Simulation summary

Q: What does HSE06@PBE give for CdZn5O6 [#8]?
A: The calculated energy gap is 2.12 eV.

Q: What does HSE03 give for the Ta(Zr) defect (15-fold site) in Zr5Ge3 [#193] (5% Ta-doped)?
A: The electronic DOS in a window of about ±0.4 eV centered on the Fermi energy is 0.459 states/eV per atom.

Task: estimate the RS-DDH result for Bi2Si3O9 [#176].
Answer: calculated largest eigenvalue gap in the neighborhood of the Fermi level 5.998 eV and calculated gap between the highest occupied and lowest unoccupied levels 5.998 eV

Q: What does LDA give for ilmenite zinc metastannate (remark: doubtful: it includes the strain energy of another functional's geometry)?
A: The enthalpy of formation is -1.85 eV per atom.

Task: estimate the optPBE-vdW result for LaZn2GeN [#63].
Answer: calculated energy gap 0.00 eV

Q: What does PET-OMat-S (machine-learned potential) give for Ca2Ni [P-1]?
A: The atomic volume is 28.6 Å³ per atom.

Q: What does PBEsol give for a (101)-oriented film of Zr2TiZn3 (around 12 Å thick, {310} surface in the parent cubic setting)?
A: The WF is 4.00 eV.

Q: What does r2SCAN+SOC give for Y substituting for Ti (site 3 of 3) in Ba2Ti6O13 [C2/m] (1 in 12) (remark: doubtful: it includes the strain energy of another functional's geometry)?
A: The substitutional energy is -0.77 eV.